Simulation summary

hydroxylated α-cristobalite SiO₂(101) (single silanols, 4.9 OH/nm²), Mg atom (bonded to 10 C, and to O of the surface) of intact adsorbed Mg(EtCp)2, surface coverage 0.61 nm⁻²
functional: r2SCAN on r2SCAN+rVV10 geometries
net Bader charge of the magnesium atom in the ground state: 1.67 e
Mg Bader charge (core-hole state, incl. hole charge): 2.13 e
adsorbate's uptake of Bader electrons in response to core ionisation (overstates the charge transfer): 0.09

the aqueous cleavage of the Si-H bond of SiH(SiH3)2-H (a cluster model of silicon) by HF2⁻, 3 further explicit waters, etchant at 1 mol/L, associative path
functional: PBE0-D3(BJ)/SMD//B3LYP-D4
remark: this method missed its lab check
Δ‡G at 25 °C (greatest increase from the reactants or any preceding local minimum): 77.2 kJ/mol
base-10 logarithm of the per-bond Eyring rate in s⁻¹ at 25 °C and an etchant concentration of 1 mol L⁻¹: -0.7

RuAl (ruthenium monoaluminide) (space group Pm3̄m, #221), anti-site disordering, chemical long-range order 0.00 on a scale from 0 for random to 1 for ordered
functional: GGA-PBEsol
remark: a cell changed shape, which a film might not allow
typical dNN(Al–Al): 2.63 Å
typical shortest Al–Ru distance for each Al atom: 2.53 Å
typical dNN(Ru–Ru): 2.64 Å

monolayer MoS₂ + 2.9 O/nm² adsorbed, surface area of 1.40 nm² per cell
functional: r2SCAN+rVV10
remark: from a provisional projection; this coverage is unstable against its neighbours, or a lower structure was missed
bond-averaged O-S ICOHP for added O atoms with S coordination number 1: -12.58 eV
mean O-S bond order (ICOBI) for added O bonded to 1 S: 1.12

Si₀.₅Ge₀.₅(100)-(2×1) with the dangling bond of each dimer atom saturated by one H, reaction Si-H* + PH3 → Si-PH2* + H2, 1.22 nm² slab cell, gas phase at 10 Pa
functional: transition-state theory on ωB97M-V//r2SCAN+rVV10
remark: r2SCAN+rVV10 missed its lab check on sticking probabilities; one random arrangement of the alloy; with estimated vibrations
log10 of the rate constant from the adsorbed state in s⁻¹ at 250 °C: -13.1

gas-phase dissociative ionization e⁻ + GaF3(PMe3) → GaF2(PMe3) + F⁺ + 2 e⁻
functional: B2GP-PLYP-D3(BJ)//ωB97X-D3(BJ)
remark: not checked against measurements
0 K thermochemical threshold energy: 23.06 eV

decomposition of surface-bound CNC(CH₃)NCHO to surface-bound CNC(CH₃)NCO and hydrogen adatom on Ir(111)
functional: optB88-vdW//rev-vdW-DF2
remark: not checked against measurements
reaction energy with each species adsorbed separately: -0.19 eV

gas-phase reaction SeH(SH) → Se + H2S
functional: transition-state theory on r2SCAN-D4//PBE0-D3(BJ)
remark: not checked against measurements; the saddle lies below the separated products; the products need a change of spin
log10[k∞(200 °C)/s⁻¹]: -4.2
log10[k∞(300 °C)/s⁻¹]: -1.0
log10[k∞(400 °C)/s⁻¹]: 1.1

decomposition of surface-bound Si₂H₆ to surface-bound SiH₃SiH₂ and H on Rh(111) with 6.0 coadsorbed Cl atoms per nm², in-plane cell area 1.01 nm²
functional: RPBE//rev-vdW-DF2
remark: the saddle has no imaginary mode on a rigid slab; the saddle is mainly another motion than the bond's breaking
transition-state level on the energy profile, with the gas-phase reactant as zero: 0.40 eV

Si vacancy near the SiO₂-covered polar faces of 4H-SiC, 0.7 Å into the 4H-SiC from interface 1, the Si face, (0001), of 4H-SiC against SiO2, at a site bonded to 3 C + 1 O
functional: HISS
remark: one site in one model; one charge is only metastable; not converged with the cell's size; the same calculation in HSE06 missed its lab check
trap energy ET − EV for the -3/-4 transition, with EV of 4H-SiC: 3.98 eV

breaking of the Ge–H bond in Ge(OH)₃-H by aqueous HF₂⁻, 3 additional explicit water molecules, 1 M etchant, associative mechanism
functional: PBE0-D3(BJ)/SMD//B3LYP-D4
remark: this method missed its lab check; ωB97M-V's barriers for Ge and SiGe are far above those from measured etch rates
Δ‡G at 25 °C (greatest increase from the reactants or any preceding local minimum): 109.2 kJ/mol
base-10 logarithm of the per-bond Eyring rate in s⁻¹ at 25 °C and an etchant concentration of 1 mol L⁻¹: -6.3

W/GaN(101̄0) (single adatom, bare surface)
functional: rev-vdW-DF2
remark: the same calculation in r2SCAN+rVV10 missed its lab check on barriers; the adatom is metastable, as it's lower once it enters or rearranges the surface; it may sink or react before it hops; assumes that the spin changes freely along the path; functionals disagree on its spin
adatom migration barrier for hopping in the most favorable direction: 1.542 eV
second-lowest directional hopping barrier for surface diffusion: 3.658 eV

the fourth transition state in the aqueous cleavage of the Si-N bond of Si(OH)3-NHSiH3 (a cluster model of silicon nitride) by F⁻, 3 further explicit waters, etchant at 1 mol/L, associative path; at this point: Si-N breaks
functional: B3LYP-D4/C-PCM
Si–N(leaving group) distance: 2.336 Å
magnitude of the imaginary frequency ν‡: 167 1/cm

diamond (carbon), substitutional copper atom (Cu(C)), neutral defect with 3 unpaired electrons
functional: HSE06 (partly with r2SCAN force constants) + T-matrix
remark: not checked against measurements; leaves out scattering by the defect's spin or reorientation; from a small supercell, whose images affect the defect strongly
phonon frequency at the scattering resonance: 7.1 THz

amorphous oxide of Ga and Zn in the atomic ratio 5:1, Ga atom (bonded to 5 O; 3.71 Å from the defect) at interstitial H (charge +1; as a hydroxyl; nearest metals Ga at 2.4 Å, Ga at 2.6 Å, Ga at 2.6 Å, Ga at 2.8 Å and Ga at 3.4 Å)
functional: r2SCAN meta-GGA
remark: not checked against measurements; a learned potential made the glass; includes a lasting rearrangement of the glass; without the cell's charged background, about 0.2 eV higher per unit of positive charge; with the core hole its sign may differ
initial-state contribution to the Ga 1s binding energy shift from the average over Ga atoms in the defect-free film: 0.06 eV
Ga 1s binding energy shift in the initial-state approximation, relative to the same atom without the defect: 0.22 eV

zinc-blende InP (space group F-43m), Sb on In's site, neutral, 1e20 defects/cm³
functional: HSE06 (partly with r2SCAN force constants) + T-matrix and Boltzmann transport
remark: the same calculation in r2SCAN missed its lab check; from a small supercell, whose images affect the defect strongly; the force constants are rough
lattice thermal conductivity κL at 300 K for a boundary mean free path of 20 nm: 3.63 W/(m K)
lattice thermal conductivity κL at 300 K for a boundary mean free path of 100 nm: 7.30 W/(m K)
lattice thermal conductivity κL at 300 K for a boundary mean free path of 1000 nm: 12.0 W/(m K)